Compound & System & Functional & Remark & Result \\
\hline
the reaction Ti(NH2)I4* → Ti(NH2)I3* + I* on N/Ti-terminated TiN(100) & - & RPBE//rev-vdW-DF2 & this method puts whole depositions too far uphill & ΔE$_{rxn}$ (species adsorbed separately) -1.10 eV \\
HI(a) + O(a) → OH(a) + I(a) on Co(0001) & - & r2SCAN+rVV10//rev-vdW-DF2 & not checked against measurements & ΔE$_{rxn}$ (species adsorbed separately) -2.15 eV \\
reaction CH$_{3}$C(CH$_{2}$)CCH* → CH$_{2}$C(CH$_{2}$)CCH* + H* on Ru/Si-terminated CsCl-type RuSi(110) & - & r2SCAN+rVV10//rev-vdW-DF2 & not checked against measurements & ΔE$_{rxn}$ (species adsorbed separately) 0.84 eV \\
the reaction CH3NCH* + O* → CH3NC* + OH* on Cu(111) & - & RPBE//rev-vdW-DF2 & not checked against measurements & ΔE$_{rxn}$ (species adsorbed separately) -0.63 eV \\
the reaction CH3CH2CH* → CH3CH2C* + H* on Mo/N-terminated β-Mo2N(001) & - & r2SCAN+rVV10//rev-vdW-DF2 & not checked against measurements & ΔE$_{rxn}$ (species adsorbed separately) -0.58 eV \\
surface reaction SiH$_{3}$N(CH$_{3}$)$_{2}$(ad) → N(CH$_{3}$)$_{2}$(ad) + SiH$_{3}$(ad) on Si-terminated MoSi$_{2}$(10$\bar{1}$1) (hexagonal phase) & - & r2SCAN+rVV10//rev-vdW-DF2 & not checked against measurements & ΔE$_{rxn}$ (species adsorbed separately) -1.11 eV \\
hydroxylated m-ZrO$_{2}$($\bar{1}$11) with 4.5 bridging OH groups per nm² & reaction O-H* + O-Zr(NEtMe)3* → (O)2Zr(NEtMe)2* + HNEtMe (later ligand exchange; following O-H* + Zr(NEtMe)4 → O-Zr(NEtMe)3* + HNEtMe; the grafted Zr is bonded to two O of the surface), lateral cell area of 1.33 nm² & ωB97M-V//r2SCAN+rVV10 & not checked against measurements; other bonds change too & net reaction energy to the desorbed, separated products 1.66 eV; energy required to desorb the gaseous product 0.92 eV \\
amorphous InGaZnO4 with 6.9 OH per nm² & reaction [C4H9S]* + HfCl4 → Cl* + [C4H9S]HfCl3 at a full inhibitor layer of butanethiol (bound by BuSH + OH* → C4H9S* + H2O; 5.2 per nm²), 1.16 nm² cell & rev-vdW-DF2//r2SCAN+rVV10 & not checked against measurements; one patch of a glass that a learned potential made; the separated products may be too high; the slab has a lower form & net reaction energy with reactants and products at infinite separation 0.37 eV \\
dissociation of cyclo[CH(CH$_{2}$CH$_{3}$)CH$_{2}$CH$_{2}$CH$_{2}$CH$_{2}$]* into cyclo[C(CH$_{2}$CH$_{3}$)CH$_{2}$CH$_{2}$CH$_{2}$CH$_{2}$]* and H* on the Si-terminated IrSi(011) surface (axes b < a < c) & - & RPBE//rev-vdW-DF2 & not checked against measurements & ΔE$_{rxn}$ (species adsorbed separately) 0.04 eV \\
surface step CH$_{3}$NC(CH$_{3}$)O* + O* → CH$_{3}$NC(CH$_{2}$)O* + OH* on the (10$\bar{1}$1) face of ruthenium & - & optB88-vdW//rev-vdW-DF2 & not checked against measurements & ΔE$_{rxn}$ (species adsorbed separately) 0.38 eV \\
bare W(110) surface & reaction AlMe3 → AlMe2* + Me* (AlMe3 = trimethylaluminium) at a full inhibitor layer of acetic acid (bound by AcOH → C2H3O2* + ½ H2; 7.4 per nm²), less one molecule per cell,, slab cell with a surface area of 1.48 nm² & rev-vdW-DF2//r2SCAN+rVV10 & not checked against measurements; the inhibitors move aside, over an unknown barrier & ΔE$_{r}$ for forming the adsorbed products from the non-interacting reactants 1.13 eV \\
Re(0001) with 3.8 Br per nm² on its terrace & etch step *ReBr2 + *Br → ReBr3(g) (the Re is an adatom, and takes Br from the terrace), 1.05 nm² cell & r2SCAN+rVV10 & not checked against measurements & ΔE$_{r}$ to the lowest-energy adsorbed product found 0.70 eV \\